Formula, Space group, Case, Method, Remark, Result
scandium interstitial in amorphous Si2N2O, -, "defect charge +1, ensemble average over cells", r²SCAN, a learned potential made the glass, Bader charge of Sc (at the transition state of migration) 1.90 e; net spin moment (at the transition state of migration) 0.0 μB; distance from Sc to its nearest atom (at the transition state of migration) 2.04 Å; strain energy of the glass (at the transition state of migration) 5.31 eV
ordered Hf0.5Zr0.5O2, Pc, "(N_O–Sc_Hf) defect complex, polar orthorhombic phase, Hf and Zr in alternate (001) planes, charge 0, on the O site with 2 Hf at 2.04 to 2.13 Å and 1 Zr at 2.17 Å, atom: Sc with 6 O at 2.02 to 2.26 Å and 1 N at 2.21 Å, part of the defect", r²SCAN, -, Bader charge of Sc (ground state) 2.06 e
cubic TaC (tantalum(IV) carbide), Fm-3m, "vacancy-mediated scandium diffusion, occupying the Ta lattice site, associated with a missing Ta atom", r²SCAN, -, Bader charge of Sc (at the transition state) 1.72 e; magnetic moment of Sc (at the transition state) 0 μB; relaxation volume (at the transition state) 7.8 Å³; shortest Sc-C distance (at the transition state) 2.23 Å